DFT results

We ran r²SCAN on AgTaW2 [Cmm2] and found that its mean atomic volume is 17 Å³ per atom.

When Ta5NbRu6 [C2/m] is calculated with PET-OMAD-S (machine-learned potential) (remark: without LO-TO splitting), the top zone-centre optical mode is 208 cm⁻¹.